Calculated properties

## Bi12SnO20 (space group I23)
HSE06 results
net magnetic moment: 0.00 μB/atom

## Y3InO (space group Pm-3m)
r2SCAN+rVV10 results
shear modulus: 53 GPa
Young's modulus: 133 GPa

## ordered In0.5Al0.5Bi (space group I-42d)
r2SCAN results
density: 6.60 g/cm³
energy above competing phases: 2 meV/atom
cohesive energy: 2.68 eV/atom
states at Fermi level: 0.00 per eV per atom

## NdVO4 (space group I41/amd), (100) surface
band alignment (HSE06, as a correction to r2SCAN+rVV10) results
remark: 4f levels left out
limiting barrier from rutile TiO2 by HSE06: 0.20 eV
barrier for holes from rutile TiO2 by HSE06: 0.20 eV
barrier for electrons from rutile TiO2 by HSE06 at the most stable face: 0.94 eV

## Pd3Pb2S2 (space group R-3m)
r2SCAN results
calculated band gap: 0.00 eV

## BaHo2O4 (space group Pnma)
r2SCAN, of the electrons alone, at long wavelengths results
refractive index: 2.007
birefringence: 0.030

## AgIn31Sn16S16 (space group P2)
r2SCAN+rVV10 results
bulk modulus: 45 GPa

## SrPt2As2 (space group P21/c), (1 0 1) slab
r2SCAN results
surface energy: 0.70 J/m2

## Sc3ZrO (space group Cm)
r2SCAN results
formation energy: -1.26 eV/atom

## Ti5TaN6 (space group C2/m)
r2SCAN results
shear modulus: 192 GPa
Young's modulus: 475 GPa

## YScO2 (space group R-3m), (02-21) slab
r2SCAN results
surface energy: 1.09 J/m2

## YTa2N4 (space group Cmcm)
PBEsol results
net magnetic moment: 0.00 μB/atom

## SrZnGe2 (space group Cmcm)
r2SCAN+rVV10 results
elongation of the equilibrium shape: 1.25
flatness of the equilibrium shape: 1.012
share of the equilibrium shape on its main form of face: 40 %
mean surface energy of the equilibrium shape: 0.85 J/m²
formation energy of a 5 nm particle: -0.329 eV per atom
sphericity of the equilibrium shape: 0.95

## Zr3GeO (space group Cmcm)
r2SCAN results
bulk modulus: 159 GPa

## bismuth selenochloride (BiSeCl) (space group Pnma)
r2SCAN+rVV10 results
density: 6.74 g/cm³
energy above competing phases: -34 meV/atom
cohesive energy: 3.01 eV/atom

## Zn2InSbO6 (space group R3), (11-20) slab, against: water
r2SCAN+rVV10 results
semilocal ionisation energy: 7.58 eV
semilocal electron affinity: 5.63 eV